formula; functional; nitrogen-hydrogen distance in the activated complex (bond being broken) [Å]; imaginary frequency of the transition state (magnitude, rigid slab) [cm^-1]; net charge on the adsorbate at the saddle point (Bader partitioning) [e]; ΔE_ZPE‡ for the forward reaction [eV]
elementary step Ti(CH3)(NH3)Cl3* → Ti(CH3)(NH2)Cl3* + H* at the N/Ti-terminated (100) surface of TiN; rev-vdW-DF2; 1.39; 1428; -0.70; -0.16